First-principles data

Task: estimate the HISS result for the (10-10) surface of Sc4Rh2AuCu (R-3m) (6.6 Å film) (remark: doubtful: it includes the strain energy of another functional's geometry).
Answer: E_surf 1.60 J/m²